First-principles data

Task: estimate the r2SCAN with spin–orbit coupling result for C10H13BrO2 (space group P21).
Answer: r²SCAN energy gap with spin-orbit interaction 3.18 eV

Q: What does r2SCAN with spin–orbit coupling give for KNaPdTe₂ (space group Cmc2₁, no. 36)?
A: The r²SCAN energy gap with spin-orbit interaction is 0.84 eV.

Task: estimate the r2SCAN with spin–orbit coupling result for Tl₂HfSi₂O₇ (space group P2₁/m, no. 11).
Answer: r²SCAN energy gap with spin-orbit interaction 3.98 eV

Task: estimate the r2SCAN with spin–orbit coupling result for Cs₂AsOF₅ (space group I4mm, no. 107).
Answer: r²SCAN energy gap with spin-orbit interaction 4.21 eV

Q: What does r2SCAN with spin–orbit coupling give for C₁₈H₂₂Br₄Hg₂S₂ (space group P-1, no. 2)?
A: The r²SCAN energy gap with spin-orbit interaction is 3.16 eV.

Task: estimate the r2SCAN with spin–orbit coupling result for Cs₆ZnBr₈ (space group R-3, no. 148).
Answer: r²SCAN energy gap with spin-orbit interaction 3.97 eV

Q: What does r2SCAN with spin–orbit coupling give for C₁₂H₆N₄ (space group P-1, no. 2)?
A: The r²SCAN energy gap with spin-orbit interaction is 2.87 eV.

Task: estimate the r2SCAN with spin–orbit coupling result for C₂₄H₂₀BNa (space group I-42m, no. 121).
Answer: r²SCAN energy gap with spin-orbit interaction 4.01 eV

Q: What does r2SCAN with spin–orbit coupling give for CdS (space group Pmmn, no. 59)?
A: The r²SCAN energy gap with spin-orbit interaction is 1.64 eV.
When CdS (greenockite, P63mc) is measured, the band gap is 2.4 eV.

Task: estimate the r2SCAN with spin–orbit coupling result for Cs2La2Te3S (space group P3m1).
Answer: r²SCAN energy gap with spin-orbit interaction 1.62 eV

Q: What does r2SCAN with spin–orbit coupling give for CeAg2TeO6 (space group R-3)?
A: The r²SCAN energy gap with spin-orbit interaction is 1.21 eV.

Task: estimate the r2SCAN with spin–orbit coupling result for ordered K₁.₅Li₀.₅HfS₃ (space group C2/m, no. 12).
Answer: r²SCAN energy gap with spin-orbit interaction 2.40 eV

Task: estimate the r2SCAN with spin–orbit coupling result for KY₂CuBr₈ (space group P-1, no. 2).
Answer: r²SCAN energy gap with spin-orbit interaction 2.18 eV

Task: estimate the r2SCAN with spin–orbit coupling result for Ag2ThBr8 (space group C2/m).
Answer: r²SCAN energy gap with spin-orbit interaction 1.80 eV

Task: estimate the r2SCAN with spin–orbit coupling result for Ca₂MgBi₂ (space group Cmc2₁, no. 36).
Answer: r²SCAN energy gap with spin-orbit interaction 0.15 eV

Task: estimate the r2SCAN with spin–orbit coupling result for Lu2Te3 (space group Fddd).
Answer: r²SCAN energy gap with spin-orbit interaction 0.49 eV

Q: What does r2SCAN with spin–orbit coupling give for ordered Ba₀.₅Ca₀.₅As (space group P-62m, no. 189)?
A: The r²SCAN energy gap with spin-orbit interaction is 0.16 eV.

Q: What does r2SCAN with spin–orbit coupling give for Rb₂SrCd₂S₄ (space group C2/m, no. 12)?
A: The r²SCAN energy gap with spin-orbit interaction is 2.18 eV.

Q: What does r2SCAN with spin–orbit coupling give for ScTaCo₂Sb₂ (space group Pmn2₁, no. 31)?
A: The r²SCAN energy gap with spin-orbit interaction is 0.95 eV.

Q: What does r2SCAN with spin–orbit coupling give for C8H14O10 (space group P21/c)?
A: The r²SCAN energy gap with spin-orbit interaction is 5.32 eV.

Task: estimate the r2SCAN with spin–orbit coupling result for Sr₃Si₂B₆O₁₆ (space group P-1, no. 2).
Answer: r²SCAN energy gap with spin-orbit interaction 6.52 eV

Task: estimate the r2SCAN with spin–orbit coupling result for CsKSiSe3 (space group C2/m).
Answer: r²SCAN energy gap with spin-orbit interaction 2.40 eV

Task: estimate the r2SCAN with spin–orbit coupling result for ZnRe₂O₈ (space group P-3m1, no. 164).
Answer: r²SCAN energy gap with spin-orbit interaction 4.41 eV

Task: estimate the r2SCAN with spin–orbit coupling result for KCu₂TaSe₄ (space group Ama2, no. 40).
Answer: r²SCAN energy gap with spin-orbit interaction 1.82 eV